Calculated properties

Cu6TaVTe8 (#115)
functional: MACE-MPA-0 (machine-learned potential)
E_f: -0.28 eV atom⁻¹

Cs2Ga3 (I4/mmm), (101) surface, 17.3 Å film
functional: HSE06
E_vac − EF: 1.54 eV